Crystal	Symmetry	System	Theory	Remark	Result
amorphous In-Ga oxide (In:Ga = 3:1)	-	O atom (neighbours Ga at 2.02 Å (which has 5 O), In at 2.19 Å (5 O), In at 2.30 Å (6 O), In at 2.37 Å (6 O)), defect-free, quenched sample 6	r²SCAN ΔSCF	not checked against measurements; a learned potential made the glass	O 1s BE shift vs. mean O BE of the defect-free film 0.19 eV
Ge(001)–HfO₂ interface	-	O atom (bonded to 1 P at 1.69 Å, 1 Ge at 1.93 Å and 1 Hf at 2.30 Å; bonded to the added P; 0.1 Å into the amorphous HfO2 from the interface) at a Ge dangling bond (backed by two Ge and one O) with P in place of the Ge (charge 0; 0.3 Å into the Ge from the interface) in a stack	r²SCAN ΔSCF on HSE06 geometries	atoms' shifts narrowly missed their lab check; one small model of the interface; includes a wider rearrangement of the stack	change in the same atom's O 1s binding energy on introducing the defect 0.61 eV
4H-SiC/SiO₂ heterostructure formed on the polar faces (model no. 4)	-	O atom (bonded to 2 Si at 1.64 to 1.66 Å with an angle of 129°; 4.9 Å from the defect's centre; 1.0 Å into the amorphous SiO2 from the interface at the Si face (0001) of 4H-SiC) at a regular C-C bond with added 2 H (charge 0; 0.6 Å into the 4H-SiC from the interface at the Si face (0001) of 4H-SiC) in a stack	PBEsol ΔSCF on HSE06 geometries	atoms' shifts narrowly missed their lab check; one small model of the interface; the named bond stays whole, and another breaks	ΔEB(O 1s) referenced to the average line position inside the a-SiO₂ layer without the defect -0.78 eV; initial-state contribution to the O 1s core-level shift relative to the mean line position inside defect-free amorphous SiO₂ -0.13 eV; final-state term in ΔEB(O 1s), taking the interior mean of the defect-free amorphous SiO₂ as zero -0.65 eV
amorphous oxide with a metal composition of In:Ga:Zn = 1:2:1	-	O atom (neighbours Ga at 1.83 Å (which has 5 O), Ga at 1.89 Å (5 O), Zn at 1.98 Å (4 O); 2.36 Å from the defect) at an O vacancy with one H 2.3 Å away (charge -1; as H on metal; the missing O was bonded to 1 In, 2 Ga and 1 Zn; the metals nearest to the vacant site are Ga at 1.6 Å, In at 1.7 Å, Ga at 2.5 Å, Zn at 2.6 Å and In at 3.7 Å)	r²SCAN ΔSCF	not checked against measurements; a learned potential made the glass; metals trap two of the electrons, and in HSE06 such forms are almost never as stable as charge +1; without the cell's charged background, about 0.2 eV higher per unit of positive charge	O 1s BE shift vs. mean O BE of the defect-free film -0.41 eV
amorphous Al₂O₃ on an amorphous InGaZn₄O₇ substrate	-	O atom (bonded to 1 H at 0.97 Å and 3 Al at 1.91 to 1.98 Å; bonded to the added H; 1.8 Å into the amorphous Al2O3 from the interface) at interstitial H (charge +1; 1.1 Å into the amorphous Al2O3 from the interface) in a stack	r²SCAN ΔSCF on HSE06 geometries	atoms' shifts narrowly missed their lab check; one small model of the interface	ΔEB(O 1s) referenced to the average line position inside the a-Al₂O₃ layer without the defect 2.09 eV
bare Cu2O(111)	-	O atom (in C2F3O2; bonded to C; accepting an H bond from O) of reacted CF3COOH (split into C2F3O2 (on Cu) and H (on O)), coverage 0.81 per nm²	PBEsol ΔSCF on r²SCAN+rVV10 geometries	not checked against measurements; another termination may be more stable; the surface is metastable, as it has a lower form; includes a rearrangement of the slab; other products may be lower; less sure, as electrons probably drifted into a level that the hole pulls down	O 1s XPS chemical shift referenced to the O atom bonded to C in the free CF₃COOH molecule -2.40 eV
cubic Sc2O3	Ia-3	F on O's site next to a vacancy of O, charge -3, atom: O with 4 Sc at 2.04 to 2.41 Å, 5.5 Å from the defect	r²SCAN ΔSCF	such values missed their lab check	O 1s core-electron binding energy shift (ΔCEBE) relative to the pristine lattice -0.93 eV; initial-state O 1s binding-energy shift with respect to the pristine crystal -0.79 eV; screening contribution to the O 1s binding-energy shift with respect to the pristine crystal -0.14 eV
gallium zinc oxide (amorphous, 1 Ga per 2 Zn)	-	O atom (neighbours Zn at 1.95 Å (which has 4 O), Zn at 2.00 Å (4 O), Ga at 2.04 Å (4 O), Zn at 2.05 Å (4 O); 2.57 Å from the defect) at interstitial H (charge -1; as H on metal; nearest metals Ga at 1.7 Å, Zn at 1.7 Å, Ga at 2.6 Å, Zn at 2.9 Å and Zn at 3.3 Å)	LAK ΔSCF on r²SCAN geometries	not checked against measurements; a learned potential made the glass; usually not the lowest form at this charge; without the cell's charged background, about 0.2 eV higher per unit of positive charge	O 1s BE shift vs. mean O BE of the defect-free film 0.00 eV
Si(110)–SiO₂ interface	-	O atom (bonded to 2 Si at 1.62 Å with an angle of 132°; 3.3 Å from the defect's centre; 2.5 Å into the amorphous SiO2 from the interface) at a Si dangling bond (backed by three Si, a centre of the Pb family) with added F (charge 0; 0.1 Å into the Si from the interface) in a stack	r²SCAN ΔSCF on HSE06 geometries	atoms' shifts narrowly missed their lab check; one small model of the interface	ΔEB(O 1s) referenced to the average line position inside the a-SiO₂ layer without the defect -0.37 eV
amorphous oxide with a metal composition of In:Ga:Zn = 1:1:2	-	O atom (neighbours Ga at 1.88 Å (which has 4 O), Zn at 1.99 Å (4 O), Zn at 2.01 Å (4 O), Zn at 2.02 Å (4 O); 2.99 Å from the defect) at an O vacancy holding one H (charge +1; as H on metal; the missing O was bonded to 2 Ga and 1 Zn; nearest metals Ga at 1.8 Å, Zn at 2.2 Å, Ga at 2.9 Å, Zn at 3.1 Å and Zn at 3.2 Å)	HSE06 ΔSCF on r²SCAN geometries	not checked against measurements; a learned potential made the glass; includes a lasting rearrangement of the glass; without the cell's charged background, about 0.2 eV higher per unit of positive charge	O 1s BE shift vs. mean O BE of the defect-free film 1.18 eV
amorphous In-Ga-Zn oxide (In:Ga:Zn = 1:3:6)	-	O atom (neighbours Zn at 1.93 Å (which has 4 O), Zn at 2.03 Å (3 O), Zn at 2.03 Å (4 O), Zn at 2.08 Å (5 O); 3.26 Å from the defect) at an O vacancy holding one H (charge -1; as H on metal; the missing O was bonded to 1 In, 1 Ga and 2 Zn; nearest metals Zn at 1.6 Å, Zn at 1.8 Å, Ga at 2.2 Å, In at 2.3 Å and Zn at 2.6 Å)	r²SCAN ΔSCF	not checked against measurements; a learned potential made the glass; it may ionize in a larger cell; metals trap two of the electrons, and in HSE06 such forms are almost never as stable as charge +1; without the cell's charged background, about 0.2 eV higher per unit of positive charge	O 1s BE shift vs. mean O BE of the defect-free film -0.72 eV
indium zinc oxide (amorphous, 1 In per 5 Zn)	-	O atom (of a hydroxyl; neighbours Zn at 1.92 Å (which has 4 O), Zn at 1.93 Å (3 O); H at 0.994 Å; 0.99 Å from the defect) at interstitial H (charge -1; as a hydroxyl; nearest metals Zn at 2.5 Å, Zn at 2.5 Å, Zn at 2.5 Å, Zn at 2.6 Å and Zn at 3.1 Å)	r²SCAN ΔSCF	a learned potential made the glass; it may ionize in a larger cell; metals trap two of the electrons, and in HSE06 such forms are almost never as stable as charge +1; without the cell's charged background, about 0.2 eV higher per unit of positive charge	O 1s BE shift vs. mean O BE of the defect-free film 0.29 eV
indium gallium oxide (amorphous, 2 In per 1 Ga)	-	O atom (neighbours Ga at 1.95 Å (which has 5 O), In at 2.11 Å (5 O), Ga at 2.17 Å (4 O), In at 2.26 Å (6 O); 2.43 Å from the defect) at an O vacancy with one H 2.8 Å away (charge -1; as H on metal; the missing O was bonded to 2 In and 2 Ga; the metals nearest to the vacant site are In at 1.8 Å, Ga at 1.9 Å, In at 2.2 Å, Ga at 2.5 Å and Ga at 3.6 Å)	LAK ΔSCF on r²SCAN geometries	not checked against measurements; a learned potential made the glass; metals trap two of the electrons, and in HSE06 such forms are almost never as stable as charge +1; includes a lasting rearrangement of the glass; without the cell's charged background, about 0.2 eV higher per unit of positive charge	O 1s BE shift vs. mean O BE of the defect-free film -0.23 eV
amorphous oxide with a metal composition of In:Ga:Zn = 2:1:3	-	O atom (neighbours Zn at 1.91 Å (which has 4 O), Ga at 1.91 Å (4 O), Zn at 1.96 Å (4 O), In at 2.26 Å (6 O); 2.78 Å from the defect) at an O vacancy (charge 0; the missing O was bonded to 2 In and 1 Zn; nearest metals In at 2.0 Å, Zn at 2.3 Å, In at 2.6 Å, Zn at 2.6 Å and In at 3.0 Å)	LAK ΔSCF on r²SCAN geometries	not checked against measurements; a learned potential made the glass; it may ionize in a larger cell	O 1s BE shift vs. mean O BE of the defect-free film 0.59 eV
amorphous In-Ga oxide (In:Ga = 1:5)	-	O atom (neighbours Ga at 1.88 Å (which has 4 O), Ga at 1.91 Å (5 O), Ga at 2.07 Å (5 O)), defect-free, quenched sample 3	r²SCAN ΔSCF	not checked against measurements; a learned potential made the glass	O 1s BE shift vs. mean O BE of the defect-free film -0.10 eV
hafnon (hafnium orthosilicate)	-	complex of an O-site vacancy and an interstitial H atom, charge -1, atom: O with 1 Si at 1.62 Å and 2 Hf at 2.24 to 2.32 Å, 4.1 Å from the defect	HSE06 ΔSCF on r²SCAN geometries	such values missed their lab check	O 1s core-electron binding energy shift (ΔCEBE) relative to the pristine lattice -0.78 eV